One Ar atom in amorphous Hf2Si2O5N2 (at one cell's lowest site, centred 3.1 Å from the nearest atom of the undisturbed glass, closest contact Ar to O 3.12 Å, at rest) was studied in r2SCAN+rVV10 (remark: a learned potential made the glass), where its maximum guest harmonic frequency in the frozen-host approximation equals 110 cm^-1, its 2nd highest harmonic vibrational wavenumber of the guest in the rigid glass equals 70 cm^-1 and its guest harm. vib. freq. (3rd highest, glass fixed) equals 50 cm^-1. One triplet O2 molecule in Zr₂Al₂O₇ (amorphous) (lowest-energy interstitial site of one cell, centre 0.97 Å from the nearest pristine host atom, shortest contact with the host O···Al 2.00 Å, static configuration) was studied in r2SCAN+rVV10 (remark: a learned potential made the glass; bonds of the glass change; the search can miss sites where the gas takes an electron or reacts), where its maximum guest harmonic frequency in the frozen-host approximation equals 1480 cm^-1, its 2nd highest harmonic vibrational wavenumber of the guest in the rigid glass equals 350 cm^-1, its guest harm. vib. freq. (3rd highest, glass fixed) equals 310 cm^-1, its 4th highest harmonic eigenfrequency of the guest with the glass immobilised equals 260 cm^-1, its 5th highest harmonic eigenfrequency of the guest with the glass immobilised equals 210 cm^-1 and its 6th highest harmonic eigenfrequency of the guest with the glass immobilised equals 160 cm^-1. One H2O molecule in MgSiO₃ (amorphous) (at one cell's bottleneck, in a ring of 2 Mg, 5 Si and 7 O atoms, centred 1.65 Å from the nearest atom of the undisturbed glass, closest contact H to O 1.65 Å, at the transition state) was studied in r2SCAN+rVV10 (remark: a learned potential made the glass; for the intact gas, which may also react with the glass; a lower path may be missing), where its maximum guest harmonic frequency in the frozen-host approximation equals 3480 cm^-1, its 2nd highest harmonic vibrational wavenumber of the guest in the rigid glass equals 2970 cm^-1, its guest harm. vib. freq. (3rd highest, glass fixed) equals 1670 cm^-1, its 4th highest harmonic eigenfrequency of the guest with the glass immobilised equals 960 cm^-1, its 5th highest harmonic eigenfrequency of the guest with the glass immobilised equals 890 cm^-1 and its 6th highest harmonic eigenfrequency of the guest with the glass immobilised equals 740 cm^-1. Within r2SCAN+rVV10, one Ne atom in amorphous La2Si2O7 (at one cell's bottleneck, in a ring of 3 La, 2 Si and 5 O atoms, centred 1.39 Å from the nearest atom of the undisturbed glass, closest contact Ne to O 2.40 Å, at the transition state) (remark: a learned potential made the glass; bonds of the glass change; the energy may include a settling of the glass; the top is approximate, as no saddle converged) is found to have a maximum guest harmonic frequency in the frozen-host approximation of 320 cm^-1 and a 2nd highest harmonic vibrational wavenumber of the guest in the rigid glass of 170 cm^-1. One H2O molecule in amorphous Y2Si2O7 (at one cell's lowest site, centred 2.49 Å from the nearest atom of the undisturbed glass, closest contact H to O 1.58 Å, at rest) was studied in r2SCAN+rVV10 (remark: a learned potential made the glass; for the intact gas, which may also react with the glass), where its maximum guest harmonic frequency in the frozen-host approximation equals 3440 cm^-1, its 2nd highest harmonic vibrational wavenumber of the guest in the rigid glass equals 3010 cm^-1, its guest harm. vib. freq. (3rd highest, glass fixed) equals 1550 cm^-1, its 4th highest harmonic eigenfrequency of the guest with the glass immobilised equals 1010 cm^-1, its 5th highest harmonic eigenfrequency of the guest with the glass immobilised equals 780 cm^-1 and its 6th highest harmonic eigenfrequency of the guest with the glass immobilised equals 670 cm^-1.